Formula, Space group, Method, Remark, Excess enthalpy over a mechanical mixture of C2/m La5Ta2O12 and C2/m Y5Ta2O12 [meV atom⁻¹]
monoclinic La3Y2Ta2O12, Cm, WC, doubtful: it includes the strain energy of another functional's geometry, 26.25